According to DFT (PBEsol), the (100) surface of Pb₄CdTe₅ (No. 12) (15.4 Å slab) has a calculated VBM–CBM gap of 0.4 eV.
According to MACE-MPA-0 (machine-learned potential), Rb₂TeSeS₄ (No. 1) has a ΔEf of -0.5 eV per atom.